Computed values

LDA on r²SCAN+rVV10 geometries gives N in place of O at the 180° domain wall on (010) in polar orthorhombic (Pca21) Hf0.5Zr0.5O2 (with the tetragonal pattern kept and the polar layers in register, cations ordered in planes that alternate along c, at +1% biaxial strain across the polar axis, charge -1, defect at (0.25, 0.75, 0.25) of the non-polar parent's cell, 3-fold O site, one defect per 53 Å² of wall, wall moving with oxygen staying in its cation tetrahedron) (remark: not checked against measurements; the wall slides freely from some places; uncorrected for its images' field, which can attract the wall) an overall migration barrier of the domain wall past the defect in the easier direction of 0.392 eV and an overall DW propagation barrier across the defect site (harder direction) of 0.403 eV. r²SCAN+rVV10 gives (Al_Hf, V_O) defect pair at the 180° domain wall parallel to (010) in the polar orthorhombic Pca2₁ phase of Hf₀.₅Zr₀.₅O₂ (charge state +1, 3-fold O site, defect positions (0, 0, 0) and (-0.25, -0.25, -0.25) in the cell of the nonpolar parent phase, alternating cation layers along c, tetragonal pattern and polar-layer registry preserved, 1 defect/53 Å² of wall, O atoms stay in their cation tetrahedra as the wall advances) (remark: not checked against measurements; the defect partly reverses its neighbours; the wall slides freely from some places; only estimated from the clean wall's barrier; uncorrected for its images' field, which can attract the wall) an overall migration barrier of the domain wall past the defect in the easier direction of 1.066 eV and an overall DW propagation barrier across the defect site (harder direction) of 1.714 eV. PBEsol on r²SCAN+rVV10 geometries predicts that strontium substituted on the hafnium site at the 180° domain wall on (010) in ferroelectric Pca2_1 HfO₂ (defect at (0, 0, 0) of the nonpolar prototype cell, charge state -2, one per 53 Å² of a wall that preserves the tetragonal pattern and polar-layer registry and moves with each O staying in its cation tetrahedron) (remark: not checked against measurements; the wall slides freely from some places; uncorrected for its images' field, which can attract the wall) has an overall migration barrier of the domain wall past the defect in the easier direction of 0.440 eV and an overall DW propagation barrier across the defect site (harder direction) of 0.440 eV. r²SCAN on r²SCAN+rVV10 geometries gives (Al_Hf, V_O) defect pair at the 180° domain wall parallel to (010) in the polar orthorhombic Pca2₁ phase of HfO₂ (Pbca-like DW, reversed tetragonal mode, in-register polar layers, q = +1, pair at nonpolar parent positions (0, 0, 0) and (0.25, -0.25, -0.25), O site (CN = 3), A_DW = 53 Å² per pair, DW motion via the through-cation-plane O path) (remark: not checked against measurements; a well on the path isn't counted; uncorrected for its images' field, which can attract the wall) an overall migration barrier of the domain wall past the defect in the easier direction of 1.081 eV and an overall DW propagation barrier across the defect site (harder direction) of 1.784 eV. r²SCAN+rVV10 predicts that Y in place of Hf paired with a vacancy of O at the 180° domain wall on (100) in polar orthorhombic (Pca21) Hf0.5Zr0.5O2 (with the tetragonal pattern kept and the polar layers in register, cations ordered in planes that alternate along c, charge +1, defect at (0, 0, 0) and (0.25, -0.25, -0.25) of the non-polar parent's cell, 3-fold O site, one defect per 51 Å² of wall, wall moving with oxygen staying in its cation tetrahedron) (remark: not checked against measurements; the wall slides freely from some places; the fixed cell favours places midway through a step; depends on the cell's width; uncorrected for its images' field, which can attract the wall) has an overall migration barrier of the domain wall past the defect in the easier direction of 0.928 eV and an overall DW propagation barrier across the defect site (harder direction) of 1.173 eV. PBEsol on r²SCAN+rVV10 geometries predicts that a proton bound to O at the head-to-tail 90° domain wall on (101) in tetragonal PbTiO3 (q = +1, defect at (x, y, z) = (0.5, 0, 0.5) in the nonpolar parent cell, 1 defect/89 Å² of DW) (remark: not checked against measurements; the periodic cell distorts the wall's potential step; uncorrected for its images' field, which can attract the wall; a lower bound) has an overall migration barrier of the domain wall past the defect in the easier direction of 0.156 eV and an overall DW propagation barrier across the defect site (harder direction) of 0.159 eV. HSE06 on r²SCAN+rVV10 geometries predicts that B in place of Al paired with Sc in place of Al at the 180° domain wall on (21-30) in wurtzite AlN (an IDB* with a kink every 2½ cells, whose step moves those kinks, charge 0, defect at (0.333, 0.667, 0) and (-0.667, -0.333, 0) of the non-polar parent's cell, one defect per 82 Å² of wall) (remark: not checked against measurements) has an overall migration barrier of the domain wall past the defect in the easier direction of 1.277 eV, an overall DW propagation barrier across the defect site (harder direction) of 1.277 eV and an activation energy for motion of an equal area of pristine domain wall of 1.011 eV. r²SCAN on r²SCAN+rVV10 geometries predicts that silicon substituted on the hafnium site at the 180° domain wall on (010) in ferroelectric Pca2_1 HfO₂ (defect at (0, 0, 0) of the nonpolar prototype cell, charge state 0, one per 53 Å² of a wall that preserves the tetragonal pattern and polar-layer registry and moves with each O staying in its cation tetrahedron) (remark: not checked against measurements; the wall slides freely from some places) has an overall migration barrier of the domain wall past the defect in the easier direction of 1.180 eV and an overall DW propagation barrier across the defect site (harder direction) of 1.180 eV.